When lithium in place of an tungsten atom in amorphous WN (mean of the per-site values) is calculated with PBEsol on r2SCAN geometries (remark: not checked against measurements; a learned potential made the glass; only 1 site gave a value; sites were chosen for an easy hop of the host's atom), the solute–vacancy binding energy for an adjacent W vacancy (positive = attraction) is -0.74 eV.
We ran r2SCAN+rVV10//rev-vdW-DF2 on solid Ti(C6H6NO)2(OiPr)2 (C6H6NO has SMILES [O-]Cc1ccccn1) (molecular crystal, space group P21/c, 4 formula units per primitive cell) (remark: the same calculation in rev-vdW-DF2 missed its lab check on differences between like compounds) and found that its electronic sublimation energy (no vibrational corrections) is 164.3 kJ/mol and its sublimation enthalpy at 298 K, estimated as the static lattice energy magnitude minus 2RT is 159.4 kJ/mol.
When an S atom (in SH; bonded to H, and to Zr of the surface) of reacted H2S (split into SH (on Zr) and H (on O)) on bare monoclinic ZrO2(-111) (coverage 0.75 per nm²) is calculated with PBEsol ΔSCF on r2SCAN+rVV10 geometries (remark: not checked against measurements; other products may be lower), the S 2p3/2 core-level shift with respect to S bound to 2 H atoms in gaseous H₂S is -3.49 eV.
When the electron-attachment-induced fragmentation of vapor-phase PbOF into PbO⁻ and neutral F is calculated with PBE0-D3(BJ)//ωB97X-D3(BJ) (remark: not checked against measurements), the thermodynamic threshold (T = 0 K) is 2.04 eV.
We ran rev-vdW-DF2//r2SCAN+rVV10 on benzaldehyde adsorbed on 4H-SiC(0001), with one OH on each top Si atom (associative (non-dissociative) adsorption at 1.02 nm⁻²) (remark: not checked against measurements; an idealized termination) and found that its E_ads (negative for stable adsorption) is -0.52 eV.
We ran a collision-limit estimate on ωB97M(2)//PBE0-D3(BJ) on the gas-phase reaction InHBr2 → InBr2 + H (remark: not checked against measurements) and found that its log10(k∞,max/s⁻¹) at 200 °C is -14.1, its log10(k∞,max/s⁻¹) at 300 °C is -8.8 and its log10(k∞,max/s⁻¹) at 400 °C is -5.0.
We ran transition-state theory on HSE06-D3(BJ)//r2SCAN+rVV10 with a ωB97M-V cluster correction on the reaction Si-H* + GaMe3 → Si-GaMe2* + CH4 (ligand exchange on a hydrogen-ended surface) on H-terminated Si(111) (one H per surface Si atom) (calculated in a cell of 1.15 square nanometers) (remark: not checked against measurements) and found that its decadic logarithm of the unimolecular rate constant (s⁻¹) for reaction of the adsorbed complex at 300 °C is -1.2 and its decadic logarithm of the unimolecular rate constant (s⁻¹) for reaction of the adsorbed complex at 400 °C is 0.7.
We ran transition-state theory on optB88-vdW//r2SCAN+rVV10 on the reaction [C4H9S]* + W(CO)6 → [C4H9S]W(CO)5* + CO at a full inhibitor layer of butanethiol (bound by BuSH → C4H9S* + ½ H2; 5.6 per nm²) on pristine (100) surface of TiN (10 Pa gas pressure, 1.78 nm² cell) (remark: not checked against measurements; from a constrained structure, not a true saddle; the reference layer relaxed to a lower form; with estimated vibrations) and found that its log10 γ (γ = reaction probability per collision) at 250 °C is -52.7.
When the reaction CH3N(CH3)CH2CN(CH3)CH3* → CH3N(CH2)CH2CN(CH3)CH3* + H* on Co(0001) is calculated with RPBE//rev-vdW-DF2, the intrinsic activation energy of the surface step, from the adsorbed reactant is 0.97 eV.
We ran transition-state theory on r2SCAN+rVV10 on the reaction Si-O + HF → Si-F + H-O of one molecule with one Si-O bond in BPSG (Si₂₈B₆P₄O₇₅ model, Si:B:P = 14:3:2) (one representative site, d(Si–O) = 1.61 Å, ∠Si–O–Si = 150°, attacked Si bound to 4 O, leaving O to 2 Si) (remark: not checked against measurements; the glass is a bond-switching model; may be several orders of magnitude too high; no tunnelling or back reaction) and found that its log10 of the rate constant in s⁻¹ from the pre-reaction complex at 25 °C is -11.4 and its log10 of the rate in s⁻¹, normalized per bond, at the equilibrium gas loading for 1 bar and 25 °C is -11.6.
When atomic N adsorbed on Ni/Si-terminated NiSi(010) (axes b < a < c) is calculated with r2SCAN+rVV10//rev-vdW-DF2 (remark: the same calculation in rev-vdW-DF2 missed its lab check), the ΔE_form (ref. NH₃(g) and H₂(g)) is -0.21 eV.
When the reaction IrCl* + H* → Ir* + HCl* on Si-terminated IrSi(011) (axes b < a < c) is calculated with r2SCAN+rVV10//rev-vdW-DF2 (remark: this method puts whole depositions too far uphill), the reaction energy for separately adsorbed reactants and products is 1.71 eV.